Calculated properties

Q: What does DFT (PBEsol) give for the monoclinic AgAl₆(100) surface [C2/m] (8.7 Å slab)?
A: The WF is 4.34 eV.

Task: estimate the DFT (PBE) result for the hexagonal Co₃Nb(0001) surface [P6₃/mmc] (4.1 Å slab).
Answer: WF 4.65 eV

Task: estimate the r2SCAN meta-GGA result for a 2D sheet of NbS₆W₂.
Answer: WF 5.94 eV

Q: What does DFT (PBE) give for a Sn-for-Sb substitution (site 2 of 3) in a sheet of Sb₃ScSe₂Te₄ (1-in-6 replacement) (remark: doubtful)?
A: The WF is 4.80 eV.

Task: estimate the DFT (PBEsol) result for the (010) surface of Pt2Pd3 [Immm] (7.9 Å film).
Answer: WF 5.34 eV

Q: What does DFT-LDA give for the trigonal ordered Sn₀.₂₅Si₀.₇₅C(11-20) surface [P3m1] (4.8 Å slab)?
A: The WF is 5.10 eV.

Q: What does AM05 give for the Cu3Au-type Pt₃Sc(111) surface (9.2 Å slab)?
A: The WF is 4.62 eV.

Task: estimate the rVV10 result for a 2D sheet of monoclinic ordered SnSSe₀.₅Te₀.₅ [Cm] (2L) (remark: doubtful).
Answer: WF 5.82 eV

Q: What does DFT (PBEsol) give for the (010) surface of WMo [Imma] (4.4 Å film)?
A: The WF is 4.60 eV.

Q: What does PBE+D3(BJ) give for the (001) surface of In [I4/mmm] (10.8 Å film)?
A: The WF is 4.00 eV.
When In (I4/mmm) is measured, the work function is 4.09 eV (polycrystal, photoelectric effect).

Q: What does optB88-vdW give for a 2D sheet of rhombohedral PTe₂Ti₂ [R-3m] (3L)?
A: The WF is 5.10 eV.

Task: estimate the PBE+rVV10L result for the monoclinic ordered NiGe₀.₅Si₀.₅(010) surface [P2₁/m] (6.9 Å slab).
Answer: WF 4.72 eV

Task: estimate the DFT-LDA result for the cubic strontium(110) surface [Im-3m] (6.6 Å slab).
Answer: WF 1.35 eV
Experimentally, Sr (phase not stated) has a work function of 2.59 eV (polycrystal, not well substantiated, thermionic).

Q: What does r2SCAN+rVV10 give for a 2D sheet of monoclinic FeNbSe₄ [Cm] (5L) (remark: doubtful)?
A: The WF is 5.04 eV.

Task: estimate the DFT (PBE) result for the cubic cobalt(001) surface [Fd-3m] (7.6 Å slab).
Answer: WF 4.39 eV
Experiment gives Co (hcp, P63/mmc) a work function of 5 eV.

Task: estimate the DFT-LDA result for the trigonal AgCoSb₂(10-10) surface [P-3m1] (10.4 Å slab).
Answer: WF 4.67 eV

Task: estimate the DFT (PBE) result for the cubic titanium hydride(111) surface (7.7 Å slab).
Answer: WF 4.15 eV

Q: What does DFT-LDA give for the rhombohedral AuPd(11-20) surface [R-3m] (7.0 Å slab)?
A: The WF is 5.29 eV.

Task: estimate the DFT (PBE) result for the (110) surface of galena (lead sulfide) [Fm-3m] (10.4 Å slab) (remark: doubtful).
Answer: WF 4.25 eV
Measurements on PbS (Fm-3m) find a work function of 4.8 eV.

Task: estimate the DFT (PBEsol) result for the orthorhombic titanium monosilicide(010) surface [Cmmm] (12.4 Å slab).
Answer: WF 3.65 eV

Task: estimate the DFT (PBEsol) result for the orthorhombic NbO₄Ti(100) surface [Cmmm] (16.6 Å slab).
Answer: WF 4.75 eV

Q: What does DFT (PBEsol) give for a (001) slab of niobium carbide (approx. thickness 9 Å, In instead of the outermost Nb)?
A: The WF is 3.56 eV.

Q: What does DFT (PBE) give for a (010) slab of Al₂Ti (approx. thickness 12 Å, Ni instead of the outermost Al)?
A: The WF is 3.76 eV.

Q: What does DFT (PBE) give for the tetragonal NbRu₂Ti(110) surface [P4/mmm] (4.4 Å slab)?
A: The WF is 4.30 eV.

Q: What does r2SCAN meta-GGA give for the cubic Fe₃Sn(110) surface [Fm-3m] (4.2 Å slab)?
A: The WF is 4.55 eV.

Task: estimate the DFT (PBEsol) result for a S-for-Cl substitution in a sheet of yttrium monochloride (12.5% S doping) (remark: doubtful).
Answer: WF 4.28 eV

Task: estimate the DFT-LDA result for the (010) surface of InAlN2 [Pmn21] (17.7 Å film).
Answer: WF 5.19 eV

Task: estimate the DFT (PBE) result for the (110) surface of InLiO [P4/mmm] (8.6 Å film).
Answer: WF 4.10 eV

Task: estimate the DFT (PBEsol) result for the alpha-zirconium(0001) surface [P6₃/mmc] (10.3 Å slab).
Answer: WF 4.29 eV
As measured, Zr (hcp, P63/mmc) has a work function of 4.1 eV (298.15 K).

Q: What does DFT (PBE) give for the tetragonal AlCuInMn(110) surface [P4mm] (4.2 Å slab)?
A: The WF is 4.25 eV.

Q: What does AM05 give for the cubic AgLi₃(110) surface [Fm-3m] (6.8 Å slab)?
A: The WF is 2.96 eV.

Q: What does DFT-LDA give for a 2D sheet of orthorhombic MoTe₄Ti [Pmn2₁] (1 layer thick) (remark: doubtful)?
A: The WF is 5.22 eV.